DFT results

## ScTiN in Pnma
r²SCAN results
bulk modulus: 129 GPa

## LiPd2Cu in P4/mmm
r²SCAN results
bulk modulus: 129 GPa

## Gd2LuNi9 in R3m
r²SCAN results
bulk modulus: 148 GPa

## Ba3Pt2Zn in Pnma
r²SCAN results
bulk modulus: 33 GPa

## Mn13Fe3 in P4/mmm
r²SCAN results
bulk modulus: 107 GPa

## Zr2TcTl in Fm-3m
r²SCAN results
bulk modulus: 143 GPa

## titanium aluminium carbide 312 (Ti3AlC2) in P6_3/mmc
r²SCAN results
bulk modulus: 169 GPa
lab value: bulk modulus = 165 GPa (sound velocities)

## La3PbSn6 in Cmmm
r²SCAN results
bulk modulus: 54 GPa